Calculated properties

Compound	Symmetry	Case	Method	Remark	Result
C-type Y$_2$O$_3$	-	tin substituting for yttrium, charge 0, spin 1/2, on the Y site with 6 O at a mean 2.28 Å, about S6 symmetry, nucleus: Y with 6 O at 2.28 to 2.29 Å, 5.3 Å from the atom with the most spin, mean of 6 alike	DD-PBE0 on HSE06 geometries	this charge is never the stable one	site spin magnetisation (Voronoi-cell integration) 0.001 electrons
clean GaN (10$\bar{1}$0) facet	-	reaction Al(CH3)3(g) → Al(CH3)2* + CH3* (dissociative adsorption; Al(CH3)2 goes to the N atom and CH3 to the Ga atom) at two top atoms that face each other across a trough (bare Ga and bare N), 1.32 nm² cell	transition-state theory on ωB97M-V//r²SCAN+rVV10	r2SCAN+rVV10 missed its lab check on barriers	log10 k (s⁻¹) for barrier crossing from the adsorbed state, 700 °C 11.2; log10 k (s⁻¹) for barrier crossing from the adsorbed state, 900 °C 11.4; log10 k (s⁻¹) for barrier crossing from the adsorbed state, 1100 °C 11.5
orthorhombic PdLuGe	Imm2	r2SCAN structure, axes a < c < b	r2SCAN	-	ρλ along the a axis at constant λ 14.7 ×10⁻¹⁶ Ω m²; product of bulk resistivity and electron mean free path for current along b, with constant mean free path 46.0 ×10⁻¹⁶ Ω m²; ρλ along the c axis at constant λ 39.3 ×10⁻¹⁶ Ω m²; ρλ product (constant mean free path, from the direction-averaged conductivity) 26.1 ×10⁻¹⁶ Ω m²
non-crystalline In-Zn oxide of metal composition In:Zn = 1:2	-	In atom (bonded to 6 O; 3.57 Å from the defect) at an O vacancy holding two H (charge +2; as one H on metal and a hydroxyl; the missing O was bonded to 2 In and 2 Zn; nearest metals Zn at 1.9 Å, In at 2.4 Å, Zn at 2.7 Å, In at 2.7 Å and Zn at 3.1 Å)	r2SCAN	not checked against measurements; a learned potential made the glass; without the cell's charged background, about 0.2 eV higher per unit of positive charge; with the core hole its sign may differ	initial-state contribution to the In 1s binding energy shift from the average over In atoms in the defect-free film -0.24 eV; initial-state ΔBE(In 1s) vs. the same atom without the defect 0.08 eV
orthorhombic NiSi	Pnma	unsupported 1.11-nm-thick nanosheet with (001) faces, made, 16 atomic layers, both faces Si-terminated and cut 0.59 Å above the next Ni layer, with 5.9 O atoms/nm² adsorbed in an ordered layer on the top face, 300 K, current along [100]	PBEsol on rescaled r²SCAN geometries	not checked against measurements	G$_{ball}$/W (ΔE$_F$ = -0.2 eV) 6.33 G₀/nm; G$_{ball}$/W (ΔE$_F$ = -0.1 eV) 7.06 G₀/nm; G$_{ball}$/W (ΔE$_F$ = +0.1 eV) 6.77 G₀/nm; G$_{ball}$/W (ΔE$_F$ = +0.2 eV) 7.30 G₀/nm
gas-phase dissociation Mo(vtms)(CO)5 → Mo(vtms)(CO)4 + CO	-	vtms: vinyltrimethylsilane	ωB97M-V//ωB97X-D3(BJ)	not checked against measurements; a structure keeps a stray imaginary mode	bond cleavage energy at 0 K 1.20 eV
Ir(CH2CHCHCH2)Cp adsorbed on Ir(111) precovered with 1.9 (Cp) per nm²	-	1.61 nm² cell	RPBE//rev-vdW-DF2	the same calculation in rev-vdW-DF2 missed its lab check on clean surfaces; the layer has a lower arrangement that the search missed; it binds differently on the clean surface	change in adsorption energy relative to the clean surface (positive = weaker binding) 0.15 eV
In(CH$_3$)$_3$···CH$_3$C(O)OH reactant complex on the gas-phase protonolysis pathway to In(CH$_3$C(O)O)(CH$_3$)$_2$ + CH$_4$	-	singlet	ωB97X-D3(BJ)	-	In-C bond length (bond that breaks during the reaction) 2.20 Å; Mayer bond order of the reaction's scissile In–C bond 0.90; H-O bond length (bond that breaks during the reaction) 0.98 Å; Mayer bond order of the reaction's scissile H–O bond 0.91; In–O distance (bond formed in the reaction) 2.39 Å; Mayer bond order for the indium–oxygen bond established in the course of the reaction 0.20
Cl on O's site in amorphous Ga-Zn oxide (Ga:Zn = 1:5)	-	at an O site originally bonded to Zn at 1.96 Å, Zn at 2.00 Å, Zn at 2.02 Å, Zn at 2.03 Å	r2SCAN	a learned potential made the glass; not checked against measurements; one site in one model	Fermi level, counted upwards from the conduction band minimum, at which the ion takes two electrons and parts into a neutral O vacancy and a distant ion (charge +1) 0.62 eV
the reaction HCOOH* → HCOO* + H* on Rh(211) precovered with 1.7 hfac per nm²	-	1.78 nm² cell, hfac: hexafluoroacetylacetonate	harmonic transition-state theory on RPBE//rev-vdW-DF2	the layer has a lower arrangement that the search missed; the search may have missed a lower arrangement of the layer	log10(k$_f$/s⁻¹) at 200 °C 7.4; log10(k$_f$/s⁻¹) at 300 °C 8.4; log10(k$_f$/s⁻¹) at 400 °C 9.2; log10 of the reverse rate coefficient in s⁻¹ per surface site at 300 °C, for unit coverages of the reacting species 0.9
clean GaAs(110) surface	-	surface Ga atom (bonded to 3 As, and to S of the adsorbate; 0.2 Å below the adsorbate-free surface's top heavy atom) beside the adsorbed product of the step H2S → SH* + H* (H2S dissociates at a bond to H), coverage 0.74 per nm²	HSE06 ΔSCF on r²SCAN+rVV10 geometries	its lab check passed, but had no case like this; the product may have lower forms	XPS chemical shift of Ga 2p3/2 from the substrate component -0.07 eV
the reaction Hf(CH3)2Cp2(g) + 1/3 Si3H8(g) → HfSi(s) + 2 CpH(g) + 1/2 C2H4(g) + 1/3 H2(g) + CH4(g)	-	-	rev-vdW-DF2	this method missed its lab check, putting depositions too far uphill	reaction energy without zero-point or thermal corrections 0.35 eV; reaction free energy ΔG(T = 200 °C, p$_i$ = 1 bar for each gas) -1.17 eV; reaction free energy ΔG(T = 300 °C, p$_i$ = 1 bar for each gas) -1.49 eV; reaction free energy ΔG(T = 400 °C, p$_i$ = 1 bar for each gas) -1.80 eV
ZnF$_2$(110) with a single ZnF$_2$ unit added	-	reaction Zn(Me2amd)* + F* + H(Me2amd)(g) → Zn(Me2amd)2* + HF(g) (Me2amd = N,N'-dimethylacetamidinate) at the added Zn atom (originally bonded to 5 F), 1.65 nm² cell	RPBE//r²SCAN+rVV10	not checked against measurements	energy of reaction for ligand uptake 0.47 eV
reaction of the F⁻ anion with TaO(OH)$_2$–OTaO(OH)$_2$ (model compound for Ta$_2$O$_5$) that cleaves the Ta–O linkage in water	-	1 further explicit water, etchant at 1 mol/L, a path on which the metal first binds the new group	ωB97M-V/SMD//B3LYP-D4	this method missed its lab check; the metal has fewer neighbors than in many solids, so may react far more easily than its film; the metal may hold too few waters; with so few waters the barrier may be far off; ωB97M-V's barriers on metals are below measured ones; forms with a further bridge, which can be much lower, were left out	activation free energy at 25 °C (largest rise from the reactants or any earlier minimum) 46.9 kJ mol⁻¹; common logarithm of the transition-state theory (TST) rate per bond per second in 1 molar etchant at 25 °C 4.6
ZrHfO$_4$	Pc	defect pair of silicon substituting for hafnium and lanthanum substituting for zirconium, polar orthorhombic phase, Hf and Zr in alternate (001) planes, charge 0, spin 1/2, about C1 symmetry, nucleus: Zr with 7 O at 2.03 to 2.41 Å, 2.05 Å from the atom with the most spin	DD-PBE0 on HSE06 geometries	a lower, rearranged state exists	site spin magnetisation (Voronoi-cell integration) -0.008 electrons
monoclinic ZrO$_2$(001) hydroxylated to 7.5 bridging OH/nm²	-	reaction O-H* + WF6 → O-WF5* + HF (first ligand exchange), 1.07 nm² cell	RPBE//r²SCAN+rVV10	r2SCAN+rVV10 missed its lab check on barriers	energy barrier relative to the adsorbed reactants 1.04 eV; transition-state energy relative to the separated reactants 1.32 eV; reverse barrier from the adsorbed products 1.45 eV; overall energy barrier including desorption (largest rise from any state to a subsequent one) 1.32 eV
As• defect bonded to one each of Al, Ga and In near the Al$_2$O$_3$/In$_{0.5}$Ga$_{0.5}$As(001) (As-terminated) interface	-	1.0 Å into the In0.5Ga0.5As from interface 2, the lower As-terminated (001) face of In0.5Ga0.5As against Al2O3, total charge 0, reaction: As• + H2S → As-SH + H	RPBE	one path at one site in one model; the released atom ends up bonded, not free; an end point may not be fully relaxed; the path dips below its start; the path dips below its end; not checked against measurements	ΔE$_{rxn}$ 0.24 eV
3C-SiC	-	defect pair of nitrogen substituting for carbon and boron substituting for carbon, 3C polytype, charge +1, spin 1/2, about Cs symmetry, nucleus: Si with 2 C at 1.87 Å, 1 B at 1.91 Å and 1 N at 1.92 Å, 1.91 Å from the atom with the most spin	PBEsol on HSE06 geometries	the isotropic part lacks core polarization	A$_{iso}$(²⁹Si) 15.2 MHz; anisotropic part b of the silicon-29 hyperfine interaction (where A∥ = a + 2b) 0.26 MHz
rutile TiO$_2$	P4$_2$/mnm	osmium substituting for titanium, charge +1, spin 3/2, about D2h symmetry, nucleus: Ti with 6 O at 1.91 to 2.01 Å, 3.6 Å from the atom with the most spin, mean of 4 alike	HSE06	hardly checked against measurements for such a metal	smallest-magnitude principal value of the ⁴⁷Ti hyperfine tensor -0.05 MHz; intermediate-magnitude principal value of the ⁴⁷Ti hyperfine tensor -0.14 MHz; principal value of A(⁴⁷Ti) with the largest magnitude -0.64 MHz; core contribution to A$_{iso}$(⁴⁷Ti) 0.18 MHz
β-Si3N4(0001) with 6.0 NH2 and 6.0 NH per nm²	-	band of the Hf-N stretch of NH2 bonded to Hf (the lower in wavenumber of 2 such; one mode per cell) at the reacting site before the step N-HfCl(NH2)2* + NH3 → N-Hf(NH2)3* + HCl (earlier: HfCl4 binds at N-H and loses Cl as HCl, then NH3 replaces the grafted group's Cl with NH2, releasing HCl (twice)), 1.5 nm² cell	rev-vdW-DF2	-	bond length averaged over the stretching bonds 2.146 Å
protolytic ligand substitution of IrF$_6$(g) with CH$_3$C(O)OH(g) that produces Ir(CH$_3$C(O)O)F$_5$(g) and releases HF(g)	-	-	ωB97X-D3(BJ)	-	length of the first reactant's iridium–fluorine bond undergoing reaction 1.83 Å; Mayer bond order of the first reactant's reacting iridium–fluorine bond 0.96; atomic charge of Ir in the first reactant from Hirshfeld population analysis 0.87 e; H–O interatomic distance for the bond undergoing reaction in the second reactant 0.97 Å; H-O Mayer BO (reacting bond, reactant 2) 0.95
polar orthorhombic (Pca21) ZrO2 with Si on 3.12% of the cation sites and Sn on 3.12% of the cation sites	-	stress-free, one quasi-random Zr30SiSnO64 cell, uniform polarization reversal with the polar and spacer layers swapping roles	LDA	not checked against measurements; the band's highest image may be no saddle	polarization reversal barrier 18.1 meV per formula unit
(0001)-cut slab of B4 (wurtzite, P63mc) AlN with 2 cationic layers and vacuum on both sides	-	2×2 cell, with 3 × (F⁻ added on the positive face and H⁺ added on the negative face) per 33 Å² cell	r²SCAN+rVV10	not checked against measurements; sensitive to the arrangement of H; the k-mesh can miss a band edge	ionisation potential at the positive polar surface 7.06 eV; electron affinity (EA) on the face with positive polarisation charge 3.75 eV; electron affinity (EA) on the face with negative polarisation charge 0.67 eV
monoclinic Al$_7$ScN$_8$	Cm	gold substituting for scandium, an ordered alloy	HSE06	spin-orbit coupling matters here, and is left out; less sure for a partly filled d or f shell; the host's gap may be too narrow	E(0/+1) - E$_{VBM}$ 1.47 eV; E$_{CBM}$ - E(0/+1) 3.87 eV; E(-1/0) - E$_{VBM}$ 2.27 eV; E$_{CBM}$ - E(-1/0) 3.08 eV; E(-2/-1) - E$_{VBM}$ 2.80 eV; E$_{CBM}$ - E(-2/-1) 2.55 eV